Computed values

Task: estimate the PBEsol result for substitutional scandium on the tungsten site in scheelite calcium wolframate (1 in 8).
Answer: substitution energy 5.11 eV

Task: estimate the PET-OMat-S (machine-learned potential) result for Cu6Zn5Ge (P2/m).
Answer: formation energy -0.06 eV per atom

Q: What does PBEsol give for neutral antisite tin on the platinum sublattice in Ta6PtSn (Pm-3) (32-atom cell, from the pure elements)?
A: The formation energy is 1.01 eV.

Q: What does LDA give for a neutral Bi-on-Ag antisite in AgBiSBr2 (Cmcm) (30-atom cell)?
A: The theoretical widest gap near the Fermi level is 0.435 eV and the theoretical gap between filled and empty levels is 0.000 eV.

Task: estimate the DD-r2SCANH result for substitutional silver on the yttrium site in Y2C3N6 (C2/m) (1 in 6) (remark: doubtful: the moment doesn't fit the electron count, so bands are partly filled on this k-mesh).
Answer: theoretical widest gap near the Fermi level 2.762 eV, theoretical gap between filled and empty levels 0.000 eV, net spin moment of the cell 1 μB and largest spin moment on one atom 0.217 μB

Task: estimate the PBEsol result for Cu5Zn2Al (I4/mmm) (remark: without LO-TO splitting).
Answer: highest zone-center phonon 301 cm⁻¹

Q: What does r2SCAN+SOC give for a neutral selenium-site vacancy (site 2 of 6) in a sheet of ordered PtS0.5Se1.5 (36-atom cell, from the pure elements) (remark: doubtful: it includes the strain energy of another functional's geometry)?
A: The formation energy is 1.97 eV.

Task: estimate the PBEsol result for substitutional tantalum on the zirconium site in Y5Zr3N8 (R-3m) (1 in 6).
Answer: density of states within about 0.4 eV of the Fermi level 0.225 states/eV per atom

Q: What does r²SCAN give for the (110) surface of K3CrH6 (Fm-3m) (11.9 Å film)?
A: The electron affinity is 1.27 eV.

Q: What does HISS give for In4AlAs4Sb (I-4m2)?
A: The theoretical widest gap near the Fermi level is 0.808 eV and the theoretical gap between filled and empty levels is 0.808 eV.

Q: What does PBEsol give for substitutional gold on the silver site (next to 4 Ag, 5 Co and 3 Cu) in Co2Ag2Cu3 (Cm) (1 in 10)?
A: The substitution energy is -0.40 eV.

Task: estimate the vdW-DF2 result for Rh8Al (I4/mmm).
Answer: theoretical band gap 0.00 eV